Calculated properties

LC-ωPBE-D3(BJ)/SMD//B3LYP-D4 predicts that the scission of the Si-N bond of Si(OH)$_{3}$-NH$_{2}$ (a Si3N4 model cluster) by HF$_{2}$⁻ in aqueous solution (3 further explicit waters, etchant at 1 mol/L, associative path) (remark: this method missed its lab check; ωB97M-V's Si-N barriers are far below those from measured etch rates) has a Gibbs free energy of activation ΔG‡ at 25 °C for the greatest climb from the reactants or any previously reached minimum of 34.8 kJ/mol and a log10 of the Eyring rate constant per bond (s⁻¹) at 25 °C and 1 M etchant of 6.7.
PBEsol gives Nb migration by the vacancy mechanism in MnP-type NiSi (Pnma) (path: the lowest for long-range travel along one line, on Ni's site, paired with a vacancy of Ni) (remark: a rival form or path lies close; not checked against measurements) an activation volume for migration (positive when the barrier increases with pressure) of 4.4 Å^3, a biaxial strain sensitivity of the activation energy for migration, (001) plane, tension positive of -142 meV/% and a slope of the hopping barrier versus tensile strain for uniaxial loading along [100] of -163 meV/%.
ωB97X-D3(BJ) gives the gas-phase protolysis RuCp2 + HCOOH → Ru(HCOO)Cp + CpH a r(Ru–O) for the bond formed in the first product of 2.16 angstrom, a Ru–O Mayer bond order in the first product (new bond) of 0.78, a Hirshfeld atomic charge of ruthenium in product 1 of 0.38 e, a H-C bond length in the second product (bond formed by the reaction) of 1.11 angstrom and a Mayer bond index for the H-C bond formed in the second product of 0.92.
r2SCAN-D4//ωB97X-D3(BJ) gives the reactant complex (RC) of the silylation AlF$_{3}$(g) + SiH$_{4}$(g) → Al(SiH$_{3}$)F$_{2}$(g) + HF(g) (singlet) (remark: not checked against measurements) an enthalpy minus the summed enthalpies of the isolated reactants, all at 298 K of -36.1 kJ/mol.
RPBE//r2SCAN+rVV10 gives the reaction O(g) → O(surface) on O-adsorbed Al(111) (θ = 1.2 O/nm², initially adsorbate-free surface) (0.83 nm² cell) (remark: r2SCAN+rVV10 missed its lab check) a ΔE$_{r}$ averaged over coverage from 0 to this value of -6.75 eV.
B2GP-PLYP-D3(BJ)//ωB97X-D3(BJ) predicts that electron-impact polar dissociation of B(CO) gas to B⁻ + CO⁺ (remark: not checked against measurements) has a thermodynamic threshold energy at 0 K of 14.80 eV.
LAK with a full core hole on r2SCAN geometries gives an O atom (neighbours Zn at 1.98 Å (which has 4 O), Zn at 2.00 Å (4 O), In at 2.14 Å (6 O), Zn at 2.16 Å (4 O)) in amorphous In-Zn oxide (In:Zn = 1:1) (defect-free, quenched sample 3, 1 eV broadening, energy scale calibrated to ZnO's measured peak) (remark: not checked against measurements; a learned potential made the glass) an O K-edge absorption cross section at the 1st of 3 peaks of 0.98 Mb, an O K-edge XAS peak cross-section (peak 2 of 3) of 0.84 Mb and an O K-edge NEXAFS cross section at the 3rd of 3 maxima of 0.63 Mb.
RPBE//r2SCAN+rVV10 predicts that the reaction AsH3(g) → AsH2* + H* (dissociative adsorption) at the two atoms of one dimer (bare Si and bare Si) on clean Si(001)-2x1, one subsurface Sn just under the site (2.36 nm² cell) (remark: r2SCAN+rVV10 missed its lab check on barriers; the adsorbed state is at another site) has a transition-state energy relative to the adsorbed state of 0.55 eV.
HISS gives O at an interstitial site in amorphous In-Ga-Zn oxide (In:Ga:Zn = 1:3:6 at. ratio) (at a site where it rests at charge 0 as a peroxide ion, with O bonded to Ga at 1.94 Å, Ga at 1.97 Å, Zn at 2.35 Å, and O bonded to Zn at 2.06 Å, Zn at 2.32 Å, Zn at 2.49 Å, Fermi level at the conduction band minimum, against ½O2) (remark: a learned potential made the glass; not checked against measurements, and a related check on crystals missed; one site in one model) a defect formation energy, q = 0 of 1.14 eV and a defect formation energy, q = -2 of -2.41 eV.
optB88-vdW//rev-vdW-DF2 predicts that the reaction Pt(PF3)4* → Pt(PF3)3* + PF3* on Si-terminated PtSi(011) (axes b < a < c) (remark: the same calculation in rev-vdW-DF2 missed its lab check; DFT didn't follow the whole path) has a forward activation barrier from the adsorbed reactant of 0.42 eV and a transition-state energy referenced to the vapour-phase reactant of -0.31 eV.
HSE06+rVV10 on r2SCAN+rVV10 geometries predicts that one Rh atom on a suspended graphene membrane with two adjacent carbon atoms missing (remark: not checked against measurements; leaving the opening costs more) has an energy barrier for passing through the monolayer from the landing site of 0.63 eV.
r²SCAN gives Gd-doped polar orthorhombic HfO$_{2}$ (Pca2₁) with Gd on 12.5% of cation sites and charge-compensating vacancies on 3.12% of O sites ((111) film at +2% biaxial strain, one quasi-random Hf28Gd4O62 cell, single domain, axis 1 the long one and 3 along the polarization as counted from fluorite) (remark: not checked against measurements; the polar phase is strongly distorted) an elastic tensor component C$_{44}$ of 65 GPa, an elastic tensor component C$_{55}$ of 36 GPa and an elastic tensor component C$_{66}$ of 81 GPa.
transition-state theory on rev-vdW-DF2//r2SCAN+rVV10 gives the reaction MoCl5 → MoCl4* + Cl* at a full inhibitor layer of benzotriazole (bound by benzotriazole → C6H4N3* + ½ H2; 5.0 per nm²), less one molecule per cell, on pristine TiN(100) (1.78 nm² cell, gas at 10 Pa) (remark: not checked against measurements; from a constrained structure, not a true saddle; its electronic state is in doubt; the adsorbed precursor is ionized, so this holds only at about one per cell; the product can fall back, so it assumes a further step that takes 1 s; the rate leaves out the wait in a deeper state, so may be far too fast; the top may be a constrained point on the way into the layer; with estimated vibrations) a log10 of the net turnover frequency in s⁻¹ at 250 °C, neglecting competing reactions of -9.7, a log10 of the net turnover frequency in s⁻¹ at 400 °C, neglecting competing reactions of -10.2 and a log10 of the net turnover frequency in s⁻¹ at 550 °C, neglecting competing reactions of -11.1.
r²SCAN gives an O atom (bonded to 1 In, 1 Ga and 1 Zn at 1.80 to 2.15 Å) in a-InGaZnO$_{4}$ (cooling rate 270 K/ps) (defect-free, quenched sample 3) (remark: such values missed their lab check; a learned potential made the glass) a ¹⁷O QCC (C_Q) of 5.58 MHz and an asymmetry η$_{Q}$ of the quadrupole coupling tensor of 0.33.
DD-r2SCAN predicts that Ni on La's site in hexagonal La2O3 (P-3m1) (in its lowest form at each charge) (remark: the supercell may bias an open shell's anisotropy; not checked against measurements) has a strain derivative of the defect formation energy, dE_f/dε, for biaxial tension in the (001) plane, q = -1, E$_{F}$ at the VBM of 113 meV/%, a rate of change of the formation energy with uniaxial-stress tensile strain along [100], q = -1, Fermi energy at the valence band edge, lowest value over orientations of 10 meV/% and an upper limit over orientations of the formation energy vs. tensile strain slope, uniaxial stress along [100], charge -1, Fermi energy at the valence band edge of 36 meV/%.
HSE06-D3//r2SCAN+rVV10 predicts that BCl$_{3}$ on an amorphous Si$_{2}$N$_{2}$O substrate functionalized with NH$_{2}$ (1.7/nm²), OH (3.4/nm²) and NH (3.4/nm²) (coverage 0.85 per nm², intact) (remark: not checked against measurements; one small patch, and a learned potential made the glass; the surface is metastable, as it has a lower form; a bond of the surface opens) has an electronic adsorption energy ΔE$_{ads}$, exothermic negative of -1.58 eV.
r2SCAN+rVV10//rev-vdW-DF2 gives the loss of one F atom from adsorbed MoF$_{4}$ to the Mo(110) surface, leaving MoF$_{3}$* and F* (remark: this method puts whole depositions too far uphill) a reaction energy with each species adsorbed separately of -0.07 eV.
PBEsol predicts that F at the fcc Rh Σ9 (221)[1$\bar{1}$0] symmetric tilt GB (one solute atom per 0.87 nm²) (remark: the same calculation in r2SCAN missed its lab check) has an energy change on moving the solute from a substitutional site in bulk Rh to the most stable segregation site of -1.27 eV.
ωB97M-V/C-PCM//B3LYP-D4 gives Si–Cl bond cleavage by F⁻ in Si(SiH$_{3}$)$_{3}$–Cl (a cluster model of halogen-etched silicon) in aqueous solution (2 further explicit waters, etchant at 1 mol/L, associative path) (remark: this method missed its lab check) a Gibbs free energy of the reactant complex relative to the separated reactants at 25 °C of 22.6 kJ/mol, a ΔG of the adduct intermediate with respect to the separate reactants at 25 °C of -50.3 kJ/mol and a product-complex free energy at 25 °C, referenced to the free reactants of -54.0 kJ/mol.
a collision-limit estimate on PBE0-D3(BJ) predicts that the gas-phase reaction Sn(NMe2)3(OiPr) → Sn(NMe2)3 + OiPr (remark: not checked against measurements) has a log10 of the upper limit to the high-pressure-limit rate constant (s⁻¹) at 200 °C of -12.0, a log10 of the upper limit to the high-pressure-limit rate constant (s⁻¹) at 300 °C of -6.3 and a log10 of the upper limit to the high-pressure-limit rate constant (s⁻¹) at 400 °C of -2.4.
ωB97M-V//ωB97X-D3(BJ) predicts that gaseous AsBr3 (name: arsenic tribromide) (remark: not checked against measurements) has an adiabatic ionization energy of 9.76 eV, an electron affinity (vertical) of 0.64 eV, an AEA of 2.01 eV and a vertical detachment energy (VDE) of the anion of 4.01 eV.
transition-state theory on rev-vdW-DF2//r2SCAN+rVV10 gives the etch step CHF3(g) → CHF2 (on 1 O and 1 Ti) + F (on 1 Ti) (CHF3 breaking its C-F bond) on adsorbate-free anatase TiO$_{2}$(101) (1.16 nm² cell) (remark: not checked against measurements) a log10 of the rate in s⁻¹ at which a free site reacts over the barrier with the gas at 1 Torr, 25 °C of -19.0, a log10 of the rate in s⁻¹ at which a free site reacts over the barrier with the gas at 1 Torr, 250 °C of -10.2, a log10 of the rate in s⁻¹ at which a free site reacts over the barrier with the gas at 1 Torr, 600 °C of -5.2, a log10(k/s⁻¹) from the adsorbed state at 25 °C of -13.7, a log10(k/s⁻¹) from the adsorbed state at 250 °C of -2.7 and a log10(k/s⁻¹) from the adsorbed state at 600 °C of 3.3.
r2SCAN+rVV10 predicts that XeF2 adsorbed on amorphous Si3N4 with 4.3 NH2 and 4.3 NH per nm² (coverage 0.86 per nm², intact) (remark: one small patch, and a learned potential made the glass; the surface is metastable, as it has a lower form; at best metastable, as a reacted form is lower in r2SCAN+rVV10) has a surface deformation energy of 0.07 eV, a deformation energy of the adsorbate of 0.01 eV, an adsorbate-surface interaction energy E$_{int}$ at the adsorbed geometry of -0.58 eV, a dispersion component of the adsorption energy from the nonlocal correlation functional of -0.23 eV, a ΔZPE of adsorption of 0.01 eV and a maximum adsorbate vibrational wavenumber (harmonic approximation) of 520 cm-1.
B2GP-PLYP-D3(BJ)//ωB97X-D3(BJ) gives the gas-phase dissociative electron attachment e⁻ + SnH3(SMe) → SnH2(SMe) + H⁻ (remark: not checked against measurements) a thermodynamic threshold energy at 0 K of 2.49 eV.